First-principles data

- titanium disilicide [Cmcm, orthorhombic], freestanding [100]-oriented nanowire, 1.36 nm in diameter,, 36-atom Ti₁₂Si₂₄ repeat unit: r²SCAN (remark: magnetic here, unlike the bulk, perhaps spuriously) mean change in bond length on relaxing from the ideal cut -0.6 %, largest distance between nuclei across the wire 12.7 Å